DFT results

r²SCAN+rVV10 predicts that P4/nmm TmOI(001) on Fd-3m Si(100) has a work of separation of 0.331 J/m², a shortest distance across of 3.72 Å and an interface dipole of -0.484 eV.
r²SCAN+rVV10 gives a trigonal Ag2BaS2(0001)/rhombohedral zinc metatitanate (0001) junction a work of separation of 0.958 J/m², a shortest distance across of 2.45 Å and an interface dipole of -0.523 eV.
r²SCAN+rVV10 predicts that a rhombohedral Ba3W2O9(11-20)/orthorhombic barium metasilicate (001) junction has a work of separation of 1.03 J/m², a shortest distance across of 2.64 Å and an interface dipole of -1.12 eV.
r²SCAN+rVV10 predicts that a tetragonal zinc gallium selenide (100)/cubic gallium phosphide (100) junction has a work of separation of 1.01 J/m², a shortest distance across of 2.32 Å and an interface dipole of 0.997 eV.